Calculated properties

a shorted capacitor of polar (Pca21) Hf0.5Zr0.5O2 (111) between Pt(111) electrodes, 6 cation planes thick, ordered alloy, fcc Pt strained to fit the film, abrupt single-domain model, polarization counted from cubic fluorite, with 1/2 O removed for each outermost cation at its top interface, at the top electrode
functional: RPBE on r²SCAN+rVV10 geometries
remark: the same calculation in r2SCAN+rVV10 missed its lab check; an electrode reconstructed; includes any change in the interface's bonding
change in electron barrier height on polarisation reversal (pointing away from the electrode minus towards it): -0.07 eV

the reaction CH3C(CH2)N* → CH3CN* + CH2* on Si-terminated CoSi2(111) precovered with 16.1 Si per nm², 1.12 nm² cell
functional: optB88-vdW//rev-vdW-DF2
remark: the same calculation in rev-vdW-DF2 missed its lab check on clean surfaces' barriers
activation energy from the adsorbed reactant: 1.87 eV
reverse Ea relative to isolated adsorbed products: 0.50 eV
ΔETS relative to the clean surface (gas-phase reference for both): 0.51 eV

GaP, Ta-for-Ga substitution (Ta_Ga), net spin 2 μB at charge 0 and 1 μB at charge -1
functional: DFT-r2SCAN
remark: the spin is unsure; such values missed their lab check
reorganization energy in charge state 0, from the optimized geometry of charge state -1: 0.07 eV
Huang–Rhys S of the final charge state 0 after a vertical transition at the geometry of charge state -1: 2.7
energy of the effective phonon mode at charge 0, 1D configuration coordinate for the 0/-1 transition: 22 meV
reorganization energy in charge state -1, from the optimized geometry of charge state 0: 0.07 eV
Huang–Rhys S of the final charge state -1 after a vertical transition at the geometry of charge state 0: 2.6
energy of the effective phonon mode at charge -1, 1D configuration coordinate for the 0/-1 transition: 22 meV

Al diffusion along the coincidence interface of Cu(111) with bcc Ta(110), matched at 14:10 surface cells, rotated by 10.2°, Ta strained by 3.1% and -2.7%
functional: DFT-r2SCAN
remark: this method missed its lab check; an idealized interface; may depend on the cell's width
energy barrier for migration along [-101] of the pair formed by Al on a Cu site and a Cu vacancy: 1.19 eV
energy barrier for migration along [1-21] of the pair formed by Al on a Cu site and a Cu vacancy: 1.19 eV

clean AlN(10-10) slab, surface N atom (bonded to 2 Al, and to C of the adsorbate; 0.1 Å above the adsorbate-free surface's top heavy atom) beside intact adsorbed W(CO)6, coverage 1.08 per nm²
functional: r²SCAN ΔSCF on r²SCAN+rVV10 geometries
remark: its lab check passed, but had no case like this; at best metastable, as a reacted form is lower; a bond of the surface opens
EB(N 1s) (adsorbate-free surface E_vac = 0, calibrated to one experimental line): 401.52 eV
N 1s binding energy shift relative to the substrate peak: 0.41 eV
initial-state contribution to the substrate-referenced nitrogen 1s binding-energy shift: 0.33 eV
final-state (screening) contribution to the N 1s binding energy shift from the substrate line: 0.08 eV

α-cristobalite SiO2(101) with 4.9 NH2 per nm², etch step (*O)3SiF + H2O(g) → (*O)2SiF(OH) + *OH (H2O breaking the Si-O back bond), 1.63 nm² cell
functional: r²SCAN+rVV10
remark: the surface is metastable, as it has a lower form
barrier ZPE correction (referenced to the adsorbed initial state): -0.10 eV
ΔE_ZPE of the transition state vs. separated reactants: 0.00 eV
zero-point energy term in the adsorption energy of the pre-reaction complex: 0.1 eV
ΔZPE_rxn (separated reactants → product): 0.10 eV

rhombohedral perovskite AlLaO3, Re-for-Al substitution (Re_Al)
functional: DFT-HSE06
highest thermodynamically stable charge state: 4 e
minimum stable charge q_min: -2 e

GaN(0001) with 75% of a monolayer of F, counted per top Ga atom, recoil ejection of F from the surface, kick along the outward normal to the F atom, which has 2 F-Ga bonds to the surface and lies 0.50 Å below the highest atom, 1.05 nm² cell at 0 K
functional: r²SCAN molecular dynamics
remark: not checked against measurements; the fragment may still share charge with the slab where its flight was stopped
threshold recoil energy: 6.16 eV
threshold recoil energy normalized to the frozen-atom removal energy: 1.04

otherwise H-covered 4H-SiC(0001), reaction H(g) + CH3* → CH2* + H2(g) (abstraction by a radical) at a surface Si atom, a neighbouring Si bears H, 0.98 nm² cell
functional: RPBE//r²SCAN+rVV10
remark: not checked against measurements
reactant adsorption energy (negative if bound): 0.08 eV
reaction energy from separated reactants to adsorbed products, before desorption: -0.22 eV
energy cost of desorbing the gaseous product from the surface: -0.01 eV

the gas-phase dissociative ionization e⁻ + Cr(CO)5(NCMe) → Cr(CO)5⁺ + MeCN + 2 e⁻, NCMe: acetonitrile
functional: ωB97M-V//ωB97X-D3(BJ)
remark: not checked against measurements; far from the other functionals; the double hybrid and the other functionals disagree; a ground state's spin is unsure
thermochemical threshold at 0 K: 8.66 eV

Si–Si bond cleavage in the SiGe cluster model SiH2(OH)-Si(SiH3)2GeH3 by HF2⁻ in aqueous solution, 3 further explicit waters, etchant at 1 mol/L, associative path
functional: ωB97M-V/C-PCM//B3LYP-D4
remark: this method missed its lab check; the change with temperature is unreliable; rough, as its top isn't a saddle
log10 of the per-bond transition state theory rate in s⁻¹ at 80 °C in 1 M etchant: 1.5

amorphous In-Ga oxide (In:Ga = 2:1), O atom (bonded to 2 In and 2 Ga; 3.57 Å from the defect) at an O vacancy holding one H (charge +1; as H on metal; the missing O was bonded to 2 In and 2 Ga; nearest metals Ga at 2.0 Å, In at 2.0 Å, In at 2.2 Å, Ga at 2.5 Å and Ga at 3.7 Å)
functional: LAK on r²SCAN geometries
remark: such values missed their lab check; a learned potential made the glass; the sign means little, as η is near 1
NQCC C_Q for ¹⁷O: 3.72 MHz